DFT results

[r2SCAN] CsMg3ZnPAs2 (Pmm2), -1.5% biaxial strain in the (010) plane, other dimensions held: conduction-band effective mass = 0.33 m_0